Simulation summary

MgPbO2 (P4mm, no. 99) by MACE-MPA-0+D3(BJ) (machine-learned potential) → volume 17.0 Å3/atom